crystal & case & functional & remark & Δφ upon adsorption [eV] & magnitude of the net Hirshfeld spin moment on the adsorbate [μB] \\
\hline
SiH2(NEt2)2 adsorbed on bare Ti(0001) & coverage 0.64 per nm², reacted: split into SiC8H20N2 (on Ti) and 2 × H (on Ti), 1 Si-H and 1 C-H bonds opened & r2SCAN+rVV10 & the slab's magnetism is unchecked; the slab's magnetism is probably much exaggerated & -0.62 & 0.59 \\